First-principles data

According to PBEsol on r²SCAN+rVV10 geometries, an isolated slab with 8 metal-atom layers built from bulk ferroelectric Pca21 ZrO2 in the (101) orientation (c-axis polarization, 37 Å² cell, 2 H2O added to each surface, 1 H⁺ relocated from the positively poled to the negatively poled surface) (remark: not checked against measurements) has a surface energy σ (mean of both faces, relative to the crystal and free H2O at 0 K) of 0.2 J m-2, an energy with respect to the bulk monoclinic (P21/c) phase and isolated H2O at 0 K of 108.2 meV per cation, an E_rel of the parent crystal (reference: bulk monoclinic P21/c) of 52.3 meV per cation and a H2O adsorption energy per cell relative to the bare film (negative = favorable) of -7.363 eV. According to LDA on r²SCAN+rVV10 geometries, a free-standing (111) film of 5 cation layers cut from polar orthorhombic (Pca21) Hf0.5Zr0.5O2 (polar axis c, Hf and Zr in alternate planes, with 2 H2O taken up on each face and 1 × (H⁺ taken off on the positive face and H⁺ added on the negative face) per 45 Å² cell) (remark: not checked against measurements) has a surface energy σ (mean of both faces, relative to the crystal and free H2O at 0 K) of 0.2 J m-2, an energy with respect to the bulk monoclinic (P21/c) phase and isolated H2O at 0 K of 106.3 meV per cation, an E_rel of the parent crystal (reference: bulk monoclinic P21/c) of 43.3 meV per cation and a H2O adsorption energy per cell relative to the bare film (negative = favorable) of -7.750 eV. At the LDA on r²SCAN+rVV10 geometries level, a free-standing HfO2 slab (parent phase: tetragonal P42/nmc, orientation: (100), cation layers: 8) (orientation given for a 3.6 × 3.6 × 5.2 Å bulk cell, each surface carrying 1 adsorbed HF per 37 Å²) (remark: not checked against measurements; it may have no barrier to the lower form; only metastable) shows a surface energy σ (mean of both faces, relative to the crystal and free HF at 0 K) of 0.5 J m-2 and an energy with respect to the bulk monoclinic (P21/c) phase and isolated HF at 0 K of 270.0 meV per cation. According to DFT-PBEsol, the (5 -1 1) surface of TiN (space group Fm-3m) (unreconstructed, vicinal to (100), second lowest-energy edge termination in PBEsol at midway chemical potentials, whose least coordinated atom is Ti with 3 neighbours, with 0.5 fewer N atoms per period than the crystal and its terraces would have) (remark: not checked against measurements) has a surface energy σ (chemical potentials midway between the pure elements' limits) of 2.4 J m-2. At the r²SCAN on r²SCAN+rVV10 geometries level, a self-supporting (001)-cut sheet of tetragonal anatase (I41/amd) TiO2 made up of 10 layers of cations (before adsorption) (remark: not checked against measurements) shows a surface energy σ (mean of both faces) of 1.2 J m-2 and an absolute electrostatic potential energy difference between the vacuum regions on either side of the slab of 0.01 eV. According to r²SCAN+rVV10//rev-vdW-DF2, the (111) surface of titanium monosilicide (TiSi) (space group Pnma, No. 62) (outer planes as cut: Si/Si/Ti/Si at depths of 0.0/0.3/1.0/1.1 Å, axes: 6.5 × 3.6 × 5.0 Å) (remark: not checked against measurements) has a surface energy σ (at mid-range chemical potentials) of 2.1 J m-2.